formula; symmetry; case; functional; atomic volume [Å³/atom]
Al2CuIr2Ni; P4mm, No. 99; -2.4% uniaxial strain along [110]; r2SCAN; 13
Ti8CoPd3; P4/mmm; -; PBEsol; 15